Calculated properties

Ti3Ru4Cu (space group R-3m) | rev-vdW-DF2 (remark: doubtful: it includes the strain energy of another functional's geometry) | E_f: -0.48 eV per atom
Ca3Li2Zn2P4 (space group P-3m1) | r²SCAN | E_f: -1.01 eV per atom
NaBa2SbO (space group P4/mmm) | MACE-MPA-0+D3(BJ) (machine-learned potential) | E_f: -1.59 eV per atom
NiPdZn5 (space group P4/mmm) | HSE06 (remark: doubtful: it includes the strain energy of another functional's geometry) | E_f: -0.24 eV per atom
BeZn3Se3Te (space group R3m) | r²SCAN | E_f: -0.72 eV per atom
YZrAg4 (space group Cmmm) | r2SCAN-L (remark: doubtful: it includes the strain energy of another functional's geometry) | E_f: -0.13 eV per atom
BaCu2Si (space group P6_3/mmc) | PET-MAD-S 1.6 (machine-learned potential) | E_f: -0.30 eV per atom
AgPdGa (space group P-6m2) | PET-OMat-S (machine-learned potential) | E_f: -0.32 eV per atom
TlAlPAs (space group Cm) | LDA | E_f: -0.17 eV per atom
Sc3Ti3W2Zn4 (space group I4/mmm) | r²SCAN | E_f: -0.12 eV per atom
AuAgBi4 (space group P4/mmm) | PET-OMAD-S (machine-learned potential) | E_f: 0.03 eV per atom
Nb2HgCl6 (space group C2/m) | HSE06+D3(BJ) | E_f: -1.18 eV per atom